First-principles data

Within r²SCAN+rVV10, Na3PaI6Br2 in C2/m is found to have a mean atomic volume of 38.6 Å^3/atom.
Within r²SCAN+rVV10 shifted to the HSE06 gap, GeTe in Pnma is found to have a refractive index along the a axis at 589 nm of 4.28, a refractive index at 589 nm for light polarized along b of 6.40 and a refractive index along the c axis at 589 nm of 5.21. Measurements on GeTe (R3m) find a refractive index of 6 (polycrystal, 298 K, zero-frequency limit, electronic part only). Measurements on GeTe (distorted rock-salt, R3m) find a refractive index of 6 (electronic part, low-frequency (long-wavelength) limit).
Within r²SCAN+rVV10, K2USe3 in C2/m is found to have a U spin moment magnitude (with SOC) of 1.91 μB and a net spin moment μS from a spin-orbit calculation of 1.89 μB per formula unit.
SrMg2GaGe in I4mm was studied in r2SCAN meta-GGA, where its mean atomic volume equals 23.5 Å^3/atom.
Within r2SCAN meta-GGA, Y4Mg in R-3m is found to have a L* of 80, a CIE 1976 a* coordinate of -1, a b* (CIELAB color) of 4 and a C* (CIELAB color) of 4.
Within r2SCAN meta-GGA, BaPd3Au2 in P6/mmm is found to have a bulk modulus B0 of 105 GPa.
Within r2SCAN meta-GGA, ZrTaC2 in P4/mmm is found to have a reflection dip wavelength λ_dip of 590 nm and a reflectivity at the dip of 25 %.
Within r2SCAN meta-GGA, Sr3ZnO4 in Cmmm is found to have an electron effective mass along c of 0.30 mₑ, an electron effective mass me* along the a direction of 0.36 mₑ and an electron effective mass me* along the b direction of 0.40 mₑ.
Sc5Co2Sb in I4/mcm was studied in r2SCAN meta-GGA, where its average Bader volume of Sc equals 13.5 Å^3, its average Bader volume of Co equals 26.1 Å^3 and its average Bader volume of Sb equals 41.9 Å^3.
Within r2SCAN meta-GGA, NdPdSb2 in P4/nmm is found to have a formation energy of -0.94 eV atom⁻¹.
Within r²SCAN+rVV10, BiInTe3 in P21/m is found to have a formation energy of -0.23 eV atom⁻¹.
Within r2SCAN meta-GGA, MgZnAl3 in P21/m is found to have an average Bader volume of Mg of 6.7 Å^3, an average Bader volume of Zn of 24.5 Å^3 and an average Bader volume of Al of 18.8 Å^3.
Nb2Co3Pt2 in C2/m was studied in r2SCAN meta-GGA, where its mass per unit volume equals 12.8 g/cm³.
Within r2SCAN meta-GGA, K4Cd2PbSn in Amm2 is found to have a distance to the convex hull of 0.0 meV/atom, a cohesive energy Ec of 1.74 eV atom⁻¹, a mass per unit volume of 3.83 g/cm³ and a DFT+SOC formation energy of -0.292 eV atom⁻¹.
Sc2Co3Si in P63/mmc was studied in r2SCAN meta-GGA, where its closest Co–Co contact distance equals 2.38 Å, its Co–Si nearest-neighbor distance equals 2.47 Å and its Sc–Co nearest-neighbor distance equals 2.86 Å.
Within r²SCAN+rVV10, KHg2SeBr8 in P-1 is found to have a DOS-weighted average of E − E_VBM over occupied Br 4p states of -1.85 eV.
Within r²SCAN+rVV10, C8H18BBr2NO2 in P-1 is found to have a number of 2p electrons per oxygen atom in filled states of 4.4, a DOS-weighted average of E − E_VBM over occupied O 2p states of -3.41 eV, a number of 2p electrons per nitrogen atom in filled states of 2.9, a DOS-weighted average of E − E_VBM over occupied N 2p states of -5.72 eV, a number of 4p electrons per bromine atom in filled states of 5.3 and a DOS-weighted average of E − E_VBM over occupied Br 4p states of -1.42 eV.
Ca2Pt3ZnGe4 in P-4m2 was studied in r2SCAN meta-GGA, where its g(EF) equals 0.39 per eV per atom.
NiPt in Cmcm was studied in r2SCAN meta-GGA, where its mean Bader effective charge QB of Ni equals 0.40 e and its mean Bader effective charge QB of Pt equals -0.40 e.
Within r2SCAN meta-GGA, Pd2Au2Zn in I4/mmm is found to have a calculated band gap in the presence of spin-orbit coupling of 0.00 eV.
Within r2SCAN meta-GGA, Gd5In3 in I4/mcm is found to have a g(EF) of 0.79 per eV per atom.
Within r2SCAN meta-GGA, Ti6Co5Ir in Immm is found to have a formation energy of -0.52 eV atom⁻¹.
Mg5Au4Ge in P4/mmm was studied in r2SCAN meta-GGA, where its imaginary part of the interband dielectric function at 3 eV equals 2.9 and its imaginary part of the interband dielectric function at 5 eV equals 3.0.
BaFeAl3 in Pm-3m was studied in r2SCAN meta-GGA, where its ratio of absorption cross-section to particle volume for a small sphere suspended in water at wavelengths of 400 to 700 nm equals 11 μm²/μm³ and its ratio of absorption cross-section to particle volume for a small sphere suspended in water at wavelengths of 700 to 1350 nm equals 4.0 μm²/μm³.
SrPu2S4 in Cmcm was studied in r²SCAN+rVV10, where its number of 6d electrons per plutonium atom in filled states equals 2.0, its number of 5f electrons per plutonium atom in filled states equals 5.3, its DOS-weighted average of E − E_VBM over occupied Pu 5f states equals -0.87 eV, its number of 3p electrons per sulfur atom in filled states equals 4.7 and its DOS-weighted average of E − E_VBM over occupied S 3p states equals -3.00 eV.
Within r2SCAN meta-GGA, Y3Al3Sn2 in Cmcm is found to have a mean atomic volume of 23.7 Å^3/atom.
Within r2SCAN meta-GGA, Ca4ScNb3N8 in R-3m is found to have a Drude plasma energy ħΩ_p of 3.90 eV, a √⟨v_F²⟩ of 5.72 ×10⁵ m/s, a ρ·λ of 19.3 ×10⁻¹⁶ Ω m², a minimum plasma frequency of 3.39 eV, a highest plasma frequency ωp in any direction of 4.13 eV and a ρλ product along the best axis of 17.7 ×10⁻¹⁶ Ω m².
K2HgSiTe4 in I-42m was studied in r²SCAN+rVV10, where its electron effective mass mn* (density of states) equals 0.32 mₑ, its 300 K effective density of conduction-band states NC equals 4.6e+18 cm⁻³, its energy difference between the first and second conduction bands equals 2.23 eV, its effective mass of holes equals 0.92 mₑ, its valence-band density-of-states effective mass equals 4.1 mₑ and its hole effective density of states (Nv) at room temperature equals 2.1e+20 cm⁻³.
Within r²SCAN+rVV10, Rb3CaGe2Cl9 in P-3m1 is found to have a number of 4p electrons per rubidium atom in filled states of 6.0, a DOS-weighted average of E − E_VBM over occupied Rb 4p states of -10.73 eV, a number of 4s electrons per germanium atom in filled states of 1.9, a DOS-weighted average of E − E_VBM over occupied Ge 4s states of -6.19 eV, a number of 4p electrons per germanium atom in filled states of 1.5 and a number of 3p electrons per chlorine atom in filled states of 5.6.
Within r2SCAN meta-GGA, PbAl2Ti2O8 in P-3 is found to have an electron mass m* in the basal (ab) plane of 5.7 mₑ and an electron effective mass along c of 6.2 mₑ.
Within r2SCAN meta-GGA, Ta3AlB4 in Pmmm is found to have a real permittivity ε′ at 633 nm of 12 and an imaginary dielectric function ε2(633 nm) of 23.
Within r2SCAN meta-GGA, Y8C3Te2 in C2/m is found to have a volume magnetization μ0M of 0.093 T and a degree of spin polarisation at the Fermi energy of -15 %.